At the r²SCAN level, Ir3Ga4Al (space group P-4n2) shows a calculated density of 12.21 g/cm3, an energy relative to competing phases of 42 meV atom⁻¹, an E_coh per atom of 5.13 eV atom⁻¹ and a density of states at the Fermi energy of 0.07 per eV per atom.
When AlO(OH) (Pmn21) is measured, the density is 3.533 g/cm³ (δ). At the r²SCAN level, δ-aluminum oxyhydroxide (space group Pmn21) shows a calculated density of 3.53 g/cm3, an energy relative to competing phases of 26 meV atom⁻¹ and an E_coh per atom of 5.37 eV atom⁻¹.
At the r2SCAN+rVV10 level, the K3TeSe2Cl (011) surface (space group Amm2) (remark: may be polar) shows an E_surf of 0.3 J/m².
At the r2SCAN+rVV10 level, ordered Ge0.5Si0.5S2 (space group P-4m2) shows a modulus of rigidity of 21 GPa and an elastic modulus of 52 GPa.
According to HSE06, Zn2SnGeP4 (space group I-4) has a maximum directional lattice thermal conductivity κ_lat at room temperature (BTE with HSE06 force constants) of 32.84 W/m·K.
According to r²SCAN, the (10-14) surface of BaPt2Cu (space group R-3m) has a work function of 3.4 eV.
At the r²SCAN level, Ca2TaNbO4F2 (space group Pbcm) shows a calculated density of 5.98 g/cm3, an energy relative to competing phases of 16 meV atom⁻¹ and an E_coh per atom of 6.48 eV atom⁻¹.
At the r2SCAN+rVV10 level, LiBiCl4 (space group I41/a) shows a magnetization M of 0.0 μB/atom.
According to HSE06, K3Na3Sc2In4O12 (space group P-3m1) has a calculated band gap of 3.8 eV.
At the HSE06 level, LiBe2InTe4 (space group I-42m) shows an E_f of -0.6 eV atom⁻¹.
At the r²SCAN level, Mg2OSe (space group Pmmn) shows a calculated density of 3.95 g/cm3, an energy relative to competing phases of 71 meV atom⁻¹ and an E_coh per atom of 4.35 eV atom⁻¹.
According to r²SCAN, K2C8Br (space group R-3m) has a calculated density of 2.23 g/cm3, an energy relative to competing phases of 7 meV atom⁻¹, an E_coh per atom of 6.21 eV atom⁻¹ and a density of states at the Fermi energy of 0.26 per eV per atom.
At the PBEsol level, Hf3RuOs2 (space group P-3m1) shows a square-wire resistivity ρ (w = 8 nm, T = 300 K, SOC included) of 32.4 μΩ cm.
According to r²SCAN, AcCd2Ga2 (space group I4/mmm) has a magnetization M of 0.0 μB/atom.
According to r2SCAN+rVV10, Ba6PdPt2 (space group P-3m1) has a modulus of rigidity of 7 GPa and an elastic modulus of 17 GPa.
At the r²SCAN level, NbMn2P12 (space group C2/c) shows a cell volume per atom of 15 Å^3/atom.
At the HSE06+D3 level, (S12)(CO2) (space group R-3m) shows a calculated band gap of 3.5 eV.
At the HSEsol level, Ta2Mo2O11 (space group P-1) shows a calculated direct band gap of 3.10 eV, a calculated band gap in the presence of spin-orbit coupling of 3.07 eV, a calculated density of 5.98 g/cm3 and an energy relative to competing phases of 14 meV atom⁻¹.
According to r²SCAN, the W7N (123) surface (space group I4/m) has an E_surf of 3.0 J/m².
According to r2SCAN+U, NiTi(BO3)2 (space group R-3) has a modulus of rigidity of 100 GPa and an elastic modulus of 253 GPa.
According to PBEsol, CoIrSi4 (space group I41/amd) has a modulus of rigidity of 48 GPa and an elastic modulus of 134 GPa.
According to HSE06, wurtz-stannite Cu2MgSiSe4 has an E_f of -0.7 eV atom⁻¹.
At the r2SCAN+rVV10 level, RhAsSe (space group Pbca) shows a K_0 of 145 GPa.
According to Boltzmann equation in PET-MAD, on a structure that the potential relaxed and DFT didn't, Cu6TaVTe4Se4 (space group F-43m) (temperature: 300) has a MLIP-BTE fraction of phonon thermal conductivity arising from intermode tunneling at room temperature of 2.00 %, a relative weight of the four-phonon channel in the scattering of phonons that carry heat, from MLIP-based Boltzmann transport at room temperature of 9.0 %, a thermal-conductivity-weighted median phonon mean free path at room temperature from the BTE with a machine-learning interatomic potential of 134.4 nm, a phonon thermal conductivity along a at room temperature from the BTE with MLIP force constants of 5.22 W/m·K, a κ_ph,b (300 K, MLIP + BTE) of 5.22 W/m·K and a MLIP-based BTE lattice thermal conductivity along c at room temperature of 5.22 W/m·K.
At the r²SCAN level, MgMnV(BO3)2 (space group Pnn2) shows a K_0 of 140 GPa.
According to BSE on r2SCAN, KCOF3 (space group P-3m1) has a C K-edge XLD of 25.80 Mb and an energy of the first C K-edge peak below the conduction band minimum (BSE) of 5.2 eV.
According to r²SCAN, Dy2Al2TeSe5 (space group Amm2) has a clamped-ion dielectric permittivity ε(∞) of 9.42.
At the r2SCAN+rVV10 level, the NaAlSbAs3 (101) surface (space group Pnma) shows a work function of 3.8 eV.
At the r2SCAN+rVV10 level, the Sr4Bi3Te (321) surface (space group Im-3m) shows an E_surf of 0.4 J/m².
At the r²SCAN level, the (11-21) surface of Zn3GaO3N (space group P3m1) (remark: may be polar) shows an E_surf of 1.6 J/m².
At the HSE06 level, CuGaSi2As4 (space group I-4) shows a cell volume per atom of 21 Å^3/atom.
At the r²SCAN level, beta″-MgAl3 (spin-orbit: if heavy) shows an ω_log (r2SCAN, with any SOC correction) of 25.1 meV, an intrinsic London penetration depth from r²SCAN, with any correction for spin-orbit coupling of 24 nm, a ξ_clean (r²SCAN, incl. spin-orbit coupling correction, if any) of 3773 nm and a λ⟨ω²⟩ (r2SCAN, with any SOC correction) of 301 meV².